Computed values

* Mo self-diffusion along the Σ19 (116)[1-10] symmetric tilt grain boundary in bcc Mo: r²SCAN (remark: this method missed its lab check; may depend on the cell's width) Mo SIA migration energy along [33$\bar{1}$] 2.72 eV
* Mo self-diffusion along the coincidence interface of Mo(110) with Ru(0001), 15:16 lattice match, 24.7° rotation, strains of 3% and 0.9% in Ru: PBEsol (remark: the same calculation in r2SCAN missed its lab check; an idealized interface; metastable, as the host can rebuild around the defect; may depend on the cell's width) Mo SIA migration energy along [$\bar{1}$11] 1.77 eV, Mo SIA migration energy along [1$\bar{1}$2] 1.77 eV